Simulation summary

clean Mo(110), surface Mo atom (bonded to H and 10 Mo, and to Si of the adsorbate; level with the adsorbate-free surface's top heavy atom; one of 2 alike) beside reacted SiH3 (split into SiH (on Mo) and 2 × H (on Mo)), coverage 0.89 per nm² / r2SCAN ΔSCF on r2SCAN+rVV10 geometries (remark: its lab check passed, but had no case like this; other products may be lower) / Mo 3d5/2 core-level binding energy (CLBE, Fermi-level reference, aligned to one measured peak): 227.70 eV / Mo 3d5/2 BE shift from the substrate signal: -0.20 eV / Mo 3d5/2 initial-state shift vs. the substrate line: -0.13 eV / Mo 3d5/2 final-state shift vs. the substrate line: -0.07 eV
amorphous HfO2 with 6.7 F per nm², Mo atom (bonded to 6 C) of intact adsorbed Mo(CO)6, coverage 0.84 per nm² / r2SCAN ΔSCF on r2SCAN+rVV10 geometries (remark: its lab check passed, but had no case like this; one small patch, and a learned potential made the glass; the surface is metastable, as it has a lower form; its calibration, in a metal, may not carry over; less sure for a transition metal in a compound) / Mo 3d5/2 binding energy (referenced to the vacuum level of the adsorbate-free surface, calibrated to one measured line): 234.80 eV